First-principles data

We ran LDA on CuSnO2 (P4mm) (-1.2% biaxial strain in the (001) plane) and found that its Fermi-surface average of v_F is 3.786 10⁵ m/s.
When L12 Pt3Mn (Pm-3m) is calculated with MS2 (remark: doubtful), the Fermi-surface average of v_F is 4.354 10⁵ m/s.
When L12 TiPt3 is calculated with LDA, the Fermi-surface average of v_F is 2.749 10⁵ m/s.
When Mn2SeTe (P-6m2) (constrained to the Mn2STe lattice) is calculated with PBEsol, the Fermi-surface average of v_F is 3.422 10⁵ m/s and the largest local magnetic moment (spin contribution) is 3.691 μB.